First-principles data

Formula  Space group  Functional  Heat of formation [eV per atom]
tetragonal Cu4ZnS3 (copper zinc sulfide)  No. 119  DFT (r2SCAN)  -0.31